crystal & space group & system & theory & remark & result & expt. \\
\hline
NbCo₃ intermetallic & P6₃/mmc & (0001) surface, 8.3 Å thin film & DFT (PBE) & - & work function φ 4.97 eV & - \\
ordered In₀.₅Ga₀.₅P & Cm & - & r2SCAN meta-GGA & - & directional harmonic mean hole mass ⟨1/mh*⟩⁻¹ 0.209 m0 & - \\
hexagonal La2O3 & P-3m1 & (001) surface, 18.1 Å film & HSE06 hybrid DFT & - & valence band maximum below the vacuum level 6.41 eV & - \\
Li₃Cd intermetallic & Fm3̄m & (110) surface, 9.3 Å thin film & DFT (PBEsol) & - & work function φ 3.32 eV & - \\
Pb₆C₄SnGe & C2 & - & PET-OMat-S (machine-learned potential) & - & bulk modulus B 56 GPa & - \\
Mo₃WS₄Se₄ & P3m1 & neutral Se-on-S antisite (site 2 of 4), 36-atom host supercell & PBE+D3(BJ) & - & mean outward relaxation of the nearest neighbours around the defect 0.041 Å; largest atomic shift in the host crystal 0.046 Å & - \\
Sb4Se3Te3 & Pm & - & PET-OMAD-S+D3(BJ) (machine-learned potential) & - & lowest zone-center optical phonon frequency (negative if imaginary) 21.43 cm-1 & - \\
(010)-oriented LiBO₂ surface & P2₁/c & 4.4 Å thin film & r2SCAN meta-GGA & - & electron affinity χ 1.69 eV & - \\
(110)-oriented CsCl-type CsI surface & Pm3̄m & 6.4 Å thin film & r2SCAN meta-GGA & - & computed minimum direct energy gap 4.246 eV & CsI (B2 (CsCl type), Pm-3m): band gap = 6.4 eV (at zero pressure) \\
Hf3Se5S & P31m & - & r²SCAN+D3(BJ) & - & directional harmonic mean hole mass ⟨1/mh*⟩⁻¹ 0.348 m0 & - \\
ordered Zr₀.₇₅Ti₀.₂₅Si & Pm & Si-site Al (site 2 of 4), 1 of 16 replaced & MACE-MPA-0 (machine-learned potential) & - & substitution energy E_sub 0.90 eV & - \\
beta-brass (ZnCu) & - & Cu-site Fe, Fe doping level: 25% & DFT (PBEsol) & - & a 2.889 Å; average nearest-neighbor distance at the 8-coordinate dopant site 2.502 Å; volume change per atom -1.715 % & - \\
(110)-oriented zincblende GaN surface & F4̄3m & 11.1 Å thin film & PBEsol+D3 & - & computed E_gap 1.63 eV & bulk GaN (cubic, F-43m): band gap = 3.3 eV \\
tantalum silicide (TaSi₂) & P3₁12 & - & SCAN & - & density of states within about 0.4 eV of the Fermi energy 0.289 states/eV per atom & - \\
PdGa₅ intermetallic & I4/mcm & neutral N interstitial, 24-atom host supercell & DFT (PBE) & doubtful & density of states within about 0.4 eV of the Fermi energy 0.260 states/eV per atom & - \\
ordered InTe₀.₅Se₀.₅ & R3m & free-standing 2D crystal, 3-layer & optB86b-vdW & doubtful & electron affinity χ 4.48 eV & - \\